Q: What does GGA-PBEsol give for a neutral C vacancy (5-fold site) in Ti4Zr2C5 [R-3m] (33-atom cell, from the pure elements)?
A: The E_form is 2.12 eV.

Q: What does HSE give for the (010) surface of Ca2PF [Pmmn] (10.6 Å film)?
A: The calculated bandgap energy is 0.50 eV.